Crystal	Symmetry	System	Functional	Remark	Result
monoclinic Mg2Sc2MoWO8	C2/m	[010] axis strained uniaxially by +0.75%	HSE06 hybrid DFT	not the ground state	calculated band-gap energy 1.81 eV
tetragonal SrCa2LaNi	P4/mmm	(100) biaxial strain, ε = -1.5%	r2SCAN meta-GGA	-	atomic volume 35.7 Å3/atom
Cu3SbTeS3	R3m	-	r2SCAN meta-GGA	-	volumetric mass density 5.215 g cm⁻³; mean nearest-neighbour (NN) spacing 2.353 Å; unit cell dimension a 7.805 Å; c 9.709 Å; average distance between S and its 4 nearest neighbours 2.351 Å; average distance between Te and its 4 nearest neighbours 2.601 Å
Sc4ZrTiIn6	I4/mmm	-	DFT (PBEsol)	-	atomic volume 20.9 Å3/atom